{"formula": "CuMgP2O7", "sg": "P21/c", "xc": "r2SCAN meta-GGA", "mean atomic volume [A^3/atom]": 10.8}
{"formula": "tetragonal Ca2Pd3AgSb4", "sg": "#115", "xc": "r2SCAN meta-GGA", "mean atomic volume [A^3/atom]": 23.1}
{"formula": "CsPuBr2Cl6", "sg": "P-1", "xc": "r²SCAN+rVV10", "Pu magnetic moment [μ_B]": 3.16}
{"formula": "cubic Ti6AuGa", "sg": "#200", "xc": "r2SCAN meta-GGA", "net magnetization [μ_B/atom]": 0.00}